Simulation summary

an isolated pair of neutral Ca and Tc atoms, lowest electronic state found, spin-unrestricted | scalar-relativistic r2SCAN | ⟨S²⟩ value at R = 0.25 Å 3.77 | ⟨S²⟩ value at R = 0.3 Å 3.77 | ⟨S²⟩ value at R = 0.35 Å 8.75 | ⟨S²⟩ value at R = 0.4 Å 0.76 | ⟨S²⟩ value at R = 0.45 Å 0.76 | ⟨S²⟩ value at R = 0.5 Å 0.75
an isolated pair of neutral Kr and Ru atoms, lowest electronic state found, spin-unrestricted | scalar-relativistic r2SCAN | ⟨S²⟩ value at R = 0.3 Å 1.00 | ⟨S²⟩ value at R = 0.4 Å 2.00 | ⟨S²⟩ value at R = 0.45 Å 0.00 | ⟨S²⟩ value at R = 0.5 Å 0.00 | ⟨S²⟩ value at R = 0.6 Å 0.00 | ⟨S²⟩ value at R = 0.7 Å 0.00